DFT (PBEsol) run on CrFeV2 (space group #225) finished: cell volume per atom = 11.5 A^3/atom